According to HSE06, Rb2K2V2O7 (C2/m) has a calculated smallest valence-to-conduction band separation at the same k-point of 5.09 eV and a calculated band gap with SOC of 5.07 eV.
According to r2SCAN, Hf6Al6N (Fd-3m) has a shear modulus G of 96.3 GPa, a Young's modulus E of 234 GPa, a Poisson ratio (ν) of 0.21, a mass density of 9.30 g/cc, a K of 137 GPa and a universal elastic anisotropy index of 0.05.
According to r2SCAN+rVV10, Sr2PtAl (R3m) has a bulk modulus B of 28 GPa.
According to r2SCAN, KNb3O8 (Pmmn) has a m_e* (DOS) of 2.6 m0, an effective conduction band density of states (300 K) of 1e+20 cm^-3, a CB1–CB2 separation of 0.01 eV, a valence-band hole effective mass of 6.8 m0, a hole density-of-states effective mass of 9.0 m0 and a N_V (300 K) of 6.8e+20 cm^-3.